DFT results

Calculations on Hf2Zr3NbN6 (space group P3m1) (+3.6% shear strain between [1-100] and [0001]) with PET-OMat-S (machine-learned potential) yield an energy relative to the unstrained cell of 5.306 meV/atom and a shear stress of 4.023 GPa.
With DFT (PBEsol), we obtain for ordered Zr₀.₅Ti₀.₅O₂ (space group P2₁/m) (remark: doubtful: the cell's symmetry or starting geometry may have kept it from a lower structure) a mean electron mass of 1.25 electron masses.
With PBE+D3, we obtain for CuGaI₄ (space group P2/m) an energy of formation of -0.5 eV per atom.
Calculations on SnGe3Si2N8 (space group Pm) with MACE-MPA-0 (machine-learned potential) yield a bulk modulus of 151 GPa.
Calculations on ordered Na₀.₅Li₀.₅BO₂ (space group I-4) (-3.6% uniaxial deformation along [110]) with DFT (PBE) yield a volume of 8 Å³ per atom.
With revTPSS, we obtain for Sn5C4Ge (space group R3m) a density of states within about 0.2 eV of the Fermi level of 0.307 states/eV per atom.
With mBJ, we obtain for CaAl₂HfO₆ (space group Imm2) (at 9 gigapascals) a theoretical smallest direct gap of 5.761 eV.
Calculations on La2LuScO6 (space group Pm) with HSEsol yield a theoretical band gap of 4.8 eV.
With DFT (PBEsol), we obtain for ZrSnO₄ (space group Cmmm) (-3% isotropic strain within the (010) plane) a theoretical band gap of 2.6 eV.
With DFT (PBE), we obtain for Ge5SiN8 (space group F-43m) a hole mass (harmonic mean over directions) of 0.702 m_e, a shear modulus (Hill average) of 171.9 GPa, a Young's modulus (Hill average) of 412.0 GPa, an elastic constant C11 of 378.3 GPa and an elastic constant C12 of 152.7 GPa.
Calculations on SnGe₂O₆ (space group C222) with rigid-ion Morse (force field) yield a volume of 19 Å³ per atom.
With DFT (PBE), we obtain for titanium nitride (+2.4% isotropic strain within the (111) plane) a density of states within about 0.2 eV of the Fermi level of 0.427 states/eV per atom, a mean Fermi velocity of 6.896 10⁵ m/s, an energy relative to the unstrained cell of 18.36 meV/atom and a mean in-plane stress, positive in tension of 12.22 GPa.
Calculations on ordered Sn₀.₅Si₀.₅O₂ (space group Cmmm) with CHGNet 0.3.0 (machine-learned potential) (remark: without LO-TO splitting) yield a top optical phonon of 794 cm⁻¹.
With rev-vdW-DF2, we obtain for ordered Sc₂Se₀.₅Te₂.₅ (space group R-3m) (remark: doubtful: the gap is so narrow that the bands may be crossed or inverted) a theoretical band gap of 0.1 eV.
With PBE+U, we obtain for MnPtO3 (space group R-3) a lattice constant a of 5.347 Å and a lattice constant c of 14.37 Å.
Experiment gives MnTe (NiAs type, P63/mmc) an ordered moment of 5 μB (for Mn). Calculations on manganese telluride (space group R-3m) with DFT (PBEsol) yield a largest spin moment on one atom of 3.998 μB.
Calculations on GaVCGe (space group P3m1) (at 1.5 gigapascals) with DFT (PBEsol) yield a density of states within about 0.2 eV of the Fermi level of 0.617 states/eV per atom, a spin polarisation near the Fermi level of -20.44 % and a largest spin moment on one atom of 1.344 μB.
With r2SCAN meta-GGA, we obtain for Hf₂N₂Se (space group P-3m1) (constrained to the Hf₂N₂S lattice) a bulk modulus of 212 GPa.
With DFT (PBEsol), we obtain for HfWO5 (space group I4mm) (remark: doubtful: it includes the strain energy of another functional's geometry) an energy of formation of -2.6 eV per atom.
Calculations on FeSbAsS (space group P4/nmm) with DFT (PBE) yield a density of 5.836 g/cm³, a mean distance to the nearest neighbour of 2.548 Å, a lattice constant a of 4.443 Å, a lattice constant c of 8.204 Å and a mean distance from the Sb site to its 4 nearest neighbours of 2.686 Å.
With DFT (PBEsol), we obtain for rubidium hydride (space group Fm-3m) (constrained to the KH lattice) a static permittivity of 7.
With PET-OMAD-S (machine-learned potential), we obtain for Li₆MgCl₈ (space group Fm-3m) a shear modulus (Hill average) of 18.52 GPa, a Young's modulus (Hill average) of 45.89 GPa, an elastic constant C11 of 50.99 GPa, an elastic constant C12 of 18.47 GPa, an elastic constant C44 of 20.20 GPa and a Poisson's ratio (Hill average) of 0.239.
With SevenNet-l3i5 (machine-learned potential), we obtain for Cu₂Zn₃O₅ (space group Imm2) a bulk modulus of 125 GPa.
With BLYP, we obtain for Li4Na2HgPb (space group P4/mmm) (+1.6% biaxial strain in the (001) plane, other dimensions held) a density of states within about 0.2 eV of the Fermi level of 0.441 states/eV per atom, an energy relative to the unstrained cell of 1.942 meV/atom and a mean in-plane stress, positive in tension of 0.850 GPa.
Calculations on HfSc (space group Cmmm) with DFT (PBE) yield a density of 7.991 g/cm³, a mean distance to the nearest neighbour of 3.105 Å, a lattice constant a of 3.250 Å, a lattice constant b of 5.291 Å, a lattice constant c of 5.400 Å and a mean distance from the Sc site to its 10 nearest neighbours of 3.152 Å.
Calculations on AlBSb₂ (space group P-3m1) with DFT-LDA yield a volume of 22 Å³ per atom.
With DFT (PBEsol), we obtain for VTi₃Si₈ (space group Pmm2) a volume of 14 Å³ per atom.
With DFT-LDA, we obtain for rock-salt germanium carbide a density of states within about 0.2 eV of the Fermi level of 0.416 states/eV per atom, a mean Fermi velocity of 6.923 10⁵ m/s, a shear modulus (Hill average) of 123.5 GPa, a Young's modulus (Hill average) of 307.4 GPa, an elastic constant C11 of 331.6 GPa and an elastic constant C12 of 134.7 GPa.
With HSEsol, we obtain for VSn₂S₅Se (space group P3m1) (-2.4% uniaxial deformation along [1-100]) a largest spin moment on one atom of 1.448 μB.
In experiments on MnSn2 (I4/mcm), the ordered moment is 2.36 μB (CuAl2 (C16) type, for Mn, 77 K, neutron diffraction). With WC, we obtain for MnSn2 (space group I4/mcm) a density of states within about 0.2 eV of the Fermi level of 0.553 states/eV per atom, a spin polarisation near the Fermi level of -29.08 % and a largest spin moment on one atom of 2.335 μB.
With DFT-LDA, we obtain for ordered CsSnBr₁.₅I₁.₅ (space group Pmmm) (+1.5% isotropic strain within the (001) plane) a volume of 42 Å³ per atom.
With r2SCAN meta-GGA, we obtain for MgGeN2 (space group R3m) (+0.75% biaxial strain in the (0001) plane) a volume of 12 Å³ per atom.